With r2SCAN+rVV10, we obtain for MgCd2ZnSe4 (space group I-4) a magnetic moment of 0.00 μB per atom.

Calculations on Hf<sub>7</sub>Mo(P<sub>2</sub>O<sub>7</sub>)<sub>8</sub> (space group P1, triclinic) with r2SCAN (remark: the magnetic order is undecided) yield a largest atomic moment of 1.09 μB, a magnetisation of 0.02 T and a lead of parallel spins over the best other order of 0.0 meV per magnetic atom.

Calculations on hexagonal ZrO (space group P-62m) with r2SCAN yield a shear modulus of 127 GPa and a Young's modulus of 317 GPa.

Calculations on CdGaPS (space group R3m, rhombohedral) with r2SCAN yield a shear modulus of 35 GPa and a Young's modulus of 90 GPa.

Calculations on the (041) surface of HfTi2N (space group Cmmm) with r2SCAN yield a surface energy of 2.36 J/m².

With r2SCAN, we obtain for LaY<sub>2</sub>Pt<sub>9</sub> (space group R-3m, rhombohedral) a volume of 18.6 Å³ per atom.

With PBEsol, we obtain for SrCuBi (space group P6<sub>3</sub>/mmc, hexagonal) a magnetic moment of 0.00 μB per atom.

Calculations on a dilute Sr dopant in Nb<sub>5</sub>B<sub>6</sub> (space group Cmmm, orthorhombic) with r2SCAN yield a heat of solution of Sr of 4.06 eV, a heat of solution of Sr at saturation of 4.06 eV and a change of volume by one atom of Sr of 10.2 Å³.

Calculations on Ba6Pt (space group Pnma) with r2SCAN yield a volume of 58.8 Å³ per atom.

Calculations on Sr<sub>3</sub>Ni<sub>3</sub>Si<sub>7</sub> (space group Amm2, orthorhombic) with r2SCAN yield a volume of 17.8 Å³ per atom.

With r2SCAN, we obtain for the (010) facet of lanthanum(III) molybdate (La<sub>2</sub>Mo<sub>3</sub>O<sub>12</sub>) (space group C2/c, monoclinic) a surface energy of 0.48 J/m².

With r2SCAN, we obtain for the (0001) facet of LuFe<sub>2</sub>Co (space group R-3m, rhombohedral) an adsorption energy of H2O by r2SCAN of -0.95 eV, an adsorption energy of NH3 by r2SCAN of -1.01 eV and an adsorption energy of H2O less that of NH3 by r2SCAN of 0.059 eV.